Within DFT-r2SCAN, $\mathrm{Pb_{Si}}$ in zircon (ZrSiO$_{4}$) (remark: the spin is unsure) is found to have a no. of unpaired electrons for defect charge +3 of 1, a no. of unpaired electrons for defect charge +2 of 0.0, a no. of unpaired electrons for defect charge 0 of 0.0, a no. of unpaired electrons for defect charge -1 of 1 and a no. of unpaired electrons for defect charge -2 of 0.0.